DFT results

formula; symmetry; system; theory; remark; result; expt.
RhCu; P4/nmm; Cu_Rh (q = 0), supercell of 32 atoms; rev-vdW-DF2; -; density of electronic states g(E) within roughly 0.4 eV on either side of the Fermi level 0.968 states/eV per atom; -
rhombohedral lanthanum aluminium oxide; R-3c; Be_Al, 1/8 substitution; GGA-PBEsol; -; "calculated maximum gap around the Fermi energy 3.909 eV; calculated energy of the lowest unoccupied state relative to the highest occupied state 0.000 eV"; undoped LaAlO3 (perovskite, R-3c): band gap 5.6 eV
BaSr3S4; P4/mmm; neutral S vacancy (next to 6 Sr), 32-atom cell, from the pure elements; optPBE-vdW; doubtful: it includes the strain energy of another functional's geometry; formation energy E_f 5.2 eV; -
ordered Sn0.1875Si0.8125; Cm; v_Si (q = 0) (site 13 of 13), 48-site supercell, μ_Sn at the Sn-rich limit; N12; doubtful: it includes the strain energy of another functional's geometry; formation energy E_f 3.9 eV; -
Y3Sb2S; P-3m1; (10-10) surface, 14.4 Å film; HSE12s; -; vacuum work function 3.4 eV; -
Ca4Mg3CoS8; Fmm2; -; GGA-PBEsol; doubtful; atomic volume 20 Å3/atom; -
stannite-type Cu2HgSiTe4; -; Cl_Te, 1/16 substitution; r²SCAN+rVV10; -; energy of substitution 0.2 eV; -
Pd3In2Sb; Cmcm; -; r²SCAN+SOC; -; density of electronic states g(E) within roughly 0.4 eV on either side of the Fermi level 0.419 states/eV per atom; -
Ba5P4; Cmce; (001) slab, 16.7 Å thin film; r2SCAN meta-GGA; -; γ_surf 0.4 J m⁻²; -
CsRbH2Cl4; I422; (100) surface, 14.3 Å film; SG4; -; EA 1.5 eV; -
La2Cu4Zn3In; P-4m2; v_Cu (q = 0) (site 3 of 3), 30-atom supercell, referenced to the pure elements; BEEF-vdW; doubtful: it includes the strain energy of another functional's geometry; formation energy E_f -0.1 eV; -
Sc6CuTe2; P-62m; v_Te (q = 0), 27-atom supercell, referenced to the pure elements; r2SCAN meta-GGA; -; formation energy E_f 4.5 eV; -